Simulation summary

Compound  Symmetry  Case  Theory  Remark  Surface energy [J/m²]  experimental value
hexagonal Sc3ZnAl3Ge2  P-62m  (10-10) face, 5.9 Å thin film  LDA  doubtful: it includes the strain energy of another functional's geometry  1.4  -
V2CrB6  P6/mmm  (10-10) surface, 4.4 Å film  SevenNet-0 (machine-learned potential)  -  3.0  -
tetragonal Ni4AgAl5  P4/mmm  (101) face, 11.3 Å thin film  TM  doubtful: it includes the strain energy of another functional's geometry  2.5  -
Pt  Fm-3m  (110) surface, 9.7 Å film  TM  -  2.5  Pt (Fm-3m): mean surface energy 2.28 J/m² (polycrystal)
tetragonal ZrTaC2  P4/nmm  (100) face, 4.8 Å thin film  MS1  doubtful: it includes the strain energy of another functional's geometry  3.3  -
Rb5ClI4  Immm  (010) surface, 10.8 Å film  PET-OMat-S (machine-learned potential)  -  0.1  -
orthorhombic BaAg2GeS4  I222  (001) face, 4.0 Å thin film  HSE06  -  0.3  -
tetragonal Y5GaAl4  P4/mmm  (101) face, 10.5 Å thin film  r2SCAN  -  1.4  -